Calculations on an O atom (bonded to 2 In, 1 Ga and 1 Zn; 3.41 Å from the defect) at an O vacancy holding one H (charge +1; as H on metal; the missing O was bonded to 2 In and 2 Zn; nearest metals Zn at 1.8 Å, Zn at 1.8 Å, In at 2.6 Å, In at 2.7 Å and Ga at 2.8 Å) in amorphous InGaZnO₄ generated with a cooling rate of 270 K/ps with r2SCAN (remark: such values missed their lab check; a learned potential made the glass) yield a ¹⁷O quadrupolar coupling constant C_Q of -2.01 MHz and a quadrupolar asymmetry parameter ηQ of 0.67.